First-principles data

| Compound | Symmetry | System | Theory | Mean radial displacement of the defect's first coordination shell (positive outward) [angstrom] | Largest atomic shift in the host crystal [angstrom] |
|---|---|---|---|---|---|
| tetragonal intermetallic Y₄AgZn | P4/mmm, #123 | neutral vacancy on the Y sublattice (next to 4 Zn), 24-atom host supercell | DFT-r2SCAN | -0.014 | 0.242 |